Computed values

According to DFT-r2SCAN, Al₄Ag (I4/mmm, tetragonal) has a Fermi-level density of states of 0.35 per eV per atom.

According to DFT-r2SCAN, ZnAu₃Y₂ (Fmmm, orthorhombic) has a hyperbolic window width of 0.00 eV and a mean interband ε″ (800–2500 nm) of 37.

At the DFT-r2SCAN level, BaBi4Ti4O15 (I4/mmm) shows a formation energy from the elements of -2.47 eV atom⁻¹.

At the r2SCAN+rVV10 level, C₁₈H₂₀N₆O₆ (P1̄, triclinic) shows an energy above hull (E_hull) of 340 meV atom⁻¹, an atomization energy per atom of 4.78 eV atom⁻¹ and a mass density of 1.54 g/cm^3.